Computed values

* surface dissociation step SiF3CH3* + * → SiF2CH3* + F* on Si/Ti-terminated Ti5Si3(0001): harmonic transition-state theory on optB88-vdW//rev-vdW-DF2 (remark: the same calculation in rev-vdW-DF2 missed its lab check on barriers; the program warned about an electronic state) log10 of the forward rate constant in s⁻¹ (200 °C) 12.4, log10 of the forward rate constant in s⁻¹ (300 °C) 12.4, log10 of the forward rate constant in s⁻¹ (400 °C) 12.4, log10 of the backward rate constant in s⁻¹ (300 °C, per site at unit coverages) -0.9, log10 of the reaction probability per collision from the gas (300 °C) 0.0
* adsorbed CH3CH2CH2CH2 → adsorbed CH3CH2CH2CH + adsorbed H on θ-CuAl2(101) with Al/Cu termination: harmonic transition-state theory on r2SCAN+rVV10//rev-vdW-DF2 (remark: the same calculation in rev-vdW-DF2 missed its lab check on barriers) log10 of the forward rate constant in s⁻¹ (200 °C) 0.9, log10 of the forward rate constant in s⁻¹ (300 °C) 3.0, log10 of the forward rate constant in s⁻¹ (400 °C) 4.5, log10 of the backward rate constant in s⁻¹ (300 °C, per site at unit coverages) 6.5
* reaction Ni(EtCp)2* → Ni(EtCp)* + (EtCp)* on Al/Ni-terminated NiAl(110) precovered with 12.2 Al per nm², A = 1.64 nm²: harmonic transition-state theory on optB88-vdW//rev-vdW-DF2 (remark: the same calculation in rev-vdW-DF2 missed its lab check on clean surfaces' barriers; DFT didn't follow the whole path; may be too fast, as any rise to the separated fragments isn't counted) log10 of the forward rate constant in s⁻¹ (200 °C) 4.6, log10 of the forward rate constant in s⁻¹ (300 °C) 6.0, log10 of the forward rate constant in s⁻¹ (400 °C) 7.1, log10 of the reaction probability per collision from the gas (300 °C) -0.1
* reaction Ru(cymene)(chd)* → Ru(chd)* + cymene* on Ru(10-15) precovered with 5.9 CO per nm², 1.69 nm² cell, chd: 1,3-cyclohexadiene, cymene: p-cymene: harmonic transition-state theory on optB88-vdW//rev-vdW-DF2 (remark: the same calculation in rev-vdW-DF2 missed its lab check on clean surfaces' barriers; an adsorbate's ring lies on the surface, and has nearly left its metal; the barrier may be too high, as the path starts above the reactants' lowest state; only an estimate, as no saddle converged; may be too fast, as any rise to the separated fragments isn't counted) log10 of the forward rate constant in s⁻¹ (200 °C) -3.1, log10 of the forward rate constant in s⁻¹ (300 °C) -0.2, log10 of the forward rate constant in s⁻¹ (400 °C) 1.8
* surface reaction N2O_ads → N2_ads + O_ads on Ir(111) with 7.8 × 10¹⁴ cm⁻² of preadsorbed Cl, A = 1.03 nm²: harmonic transition-state theory on RPBE//rev-vdW-DF2 (remark: the layer rearranges into a higher form than its reference, and a lower one may exist; the search may have missed a lower arrangement of the layer) log10 of the forward rate constant in s⁻¹ (200 °C) -4.2, log10 of the forward rate constant in s⁻¹ (300 °C) -1.7, log10 of the forward rate constant in s⁻¹ (400 °C) 0.1, log10 of the backward rate constant in s⁻¹ (300 °C, per site at unit coverages) -3.3, log10 of the reaction probability per collision from the gas (300 °C, if the layer doesn't block it) -16.7
* the reaction Mo(cyclo[CCHCHCHCHCH])(C6H6)* → Mo(C6H6)* + cyclo[CCHCHCHCHCH]* on Mo/Si-terminated tetragonal MoSi2(110): harmonic transition-state theory on optB88-vdW//rev-vdW-DF2 (remark: the same calculation in rev-vdW-DF2 missed its lab check on barriers) log10 of the forward rate constant in s⁻¹ (200 °C) 5.2, log10 of the forward rate constant in s⁻¹ (300 °C) 6.6, log10 of the forward rate constant in s⁻¹ (400 °C) 7.5, log10 of the backward rate constant in s⁻¹ (300 °C, per site at unit coverages) 7.5
* reaction Pt(CO)* → Pt* + CO* on Si-terminated PtSi(011) (axes b < a < c) precovered with 12.7 Pt per nm², A = 1.58 nm²: harmonic transition-state theory on RPBE//rev-vdW-DF2 (remark: the surface itself rearranges; the layer rearranges into a lower form than its reference; the layer has a lower arrangement that the search missed; the barrier may be too high, as the path starts above the reactants' lowest state; counts from the reactant's rearranged layer; the top may be too high, as its layer is in a higher form than the reactant's; the layer is metastable) log10 of the forward rate constant in s⁻¹ (200 °C) 3.8, log10 of the forward rate constant in s⁻¹ (300 °C) 5.3, log10 of the forward rate constant in s⁻¹ (400 °C) 6.4
* reaction Al(C2H5)3F* + ZrF3* → Al(C2H5)2F* + Zr(C2H5)F3* on Al-terminated D023-ZrAl3(110): harmonic transition-state theory on optB88-vdW//rev-vdW-DF2 (remark: the same calculation in rev-vdW-DF2 missed its lab check on barriers; the path's real top is probably higher; only an estimate, as no saddle converged) log10 of the forward rate constant in s⁻¹ (200 °C, per site at unit coverages) 10.8, log10 of the forward rate constant in s⁻¹ (300 °C, per site at unit coverages) 11.1, log10 of the forward rate constant in s⁻¹ (400 °C, per site at unit coverages) 11.3, log10 of the backward rate constant in s⁻¹ (300 °C, per site at unit coverages) 5.5
* Hf(HI)NI(a) → HfNI(a) + HI(a), HfN(100), Hf/N termination: harmonic transition-state theory on r2SCAN+rVV10//rev-vdW-DF2 (remark: the same calculation in rev-vdW-DF2 missed its lab check on barriers; a lower path, on which other bonds change too, may exist; freeing the products takes more than this barrier; the saddle is mainly another motion than the bond's breaking; a reactant or product has no intact minimum) log10 of the forward rate constant in s⁻¹ (200 °C) 8.7, log10 of the forward rate constant in s⁻¹ (300 °C) 9.3, log10 of the forward rate constant in s⁻¹ (400 °C) 9.8
* the reaction Si3H8* → SiH3SiH2SiH2* + H* on Co/Si-terminated CoSi(100) precovered with 3.4 CO per nm², 1.17 nm² cell: harmonic transition-state theory on optB88-vdW//rev-vdW-DF2 (remark: the same calculation in rev-vdW-DF2 missed its lab check on clean surfaces' barriers; it may split as it lands) log10 of the forward rate constant in s⁻¹ (200 °C) 12.0, log10 of the forward rate constant in s⁻¹ (300 °C) 12.4, log10 of the forward rate constant in s⁻¹ (400 °C) 12.6
* loss of one H atom from adsorbed HCOOH to the Pt(111) surface, leaving HCOO* and H*: harmonic transition-state theory on RPBE//rev-vdW-DF2 log10 of the forward rate constant in s⁻¹ (200 °C) 7.3, log10 of the forward rate constant in s⁻¹ (300 °C) 8.2, log10 of the forward rate constant in s⁻¹ (400 °C) 8.9, log10 of the backward rate constant in s⁻¹ (300 °C, per site at unit coverages) 9.1, log10 of the reaction probability per collision from the gas (300 °C) -8.8
* the reaction cyclo[C(CH3)(O)CHCHCHCH]* → (MeCp)* + O* on Rh(100): harmonic transition-state theory on optB88-vdW//rev-vdW-DF2 (remark: the same calculation in rev-vdW-DF2 missed its lab check on barriers) log10 of the forward rate constant in s⁻¹ (200 °C) 6.6, log10 of the forward rate constant in s⁻¹ (300 °C) 7.8, log10 of the forward rate constant in s⁻¹ (400 °C) 8.7, log10 of the backward rate constant in s⁻¹ (300 °C, per site at unit coverages) -0.3